According to r²SCAN with HSE06 band edges, Si substituting for N in c-Zr<sub>3</sub>N<sub>4</sub> (I-43d, no. 220) (in equilibrium with the phases into which the crystal would decompose) (remark: further charges may be stable) has a formation energy with Fermi level at valence band top (charge +3) of 6.37 eV, a formation energy with Fermi level at valence band top (charge +2) of 7.79 eV, a formation energy with Fermi level at valence band top (charge +1) of 8.47 eV, a formation energy with Fermi level at valence band top (charge 0) of 10.00 eV and a formation energy with Fermi level at valence band top (charge -1) of 11.18 eV.
At the RPA+ on HSE06's orbitals level, migration of the Sn interstitial in zincblende InP (charge state 0) shows a migration barrier (in all three dimensions) of 0.79 eV.